Computed values

Compound & Theory & Remark & Thermochemical threshold Eth(0 K) [eV] \\
\hline
the gas-phase dissociative ionization e⁻ + YCl2(NCO) → YCl(NCO)⁺ + Cl + 2 e⁻ & B2GP-PLYP-D3(BJ)//ωB97X-D3(BJ) & not checked against measurements & 11.74 \\
the gas-phase dissociative ionization e⁻ + TaCl2 → TaCl + Cl⁺ + 2 e⁻ & r2SCAN-D4//ωB97X-D3(BJ) & not checked against measurements; includes a large, rough spin-orbit shift; a ground state's spin is unsure & 18.48 \\
dissociative electron ionisation of an isolated GeH2Cl2 molecule giving neutral GeH2Cl, Cl⁺ and 2 outgoing electrons & r2SCAN-D4//ωB97X-D3(BJ) & not checked against measurements & 17.05 \\
GeFCl2⁻ formation by electron attachment to gas-phase GeF2Cl2 with loss of a neutral fluorine atom & CCSD(T)//ωB97X-D3(BJ) & not checked against measurements & 1.47 \\
gas-phase ion-pair dissociation e⁻ + TaCl4(OCH2CF3) → TaCl3(OCH2CF3)⁺ + Cl⁻ + e⁻ & r2SCAN-D4//ωB97X-D3(BJ) & not checked against measurements & 6.99 \\
gas-phase ion-pair dissociation e⁻ + VI4 → VI3⁺ + I⁻ + e⁻ & r2SCAN-D4//ωB97X-D3(BJ) & not checked against measurements & 7.17 \\
reaction Rh(SiH3)(CO)2(g) + e⁻ → Rh(CO)2⁺(g) + SiH3(g) + 2e⁻ & PBE0-D3(BJ)//ωB97X-D3(BJ) & not checked against measurements; a ground state's spin is unsure & 10.64 \\
gas-phase dissociative electron attachment e⁻ + MoCp2H2 → MoCpH2 + Cp⁻ & ωB97M-V//ωB97X-D3(BJ) & not checked against measurements & 3.11 \\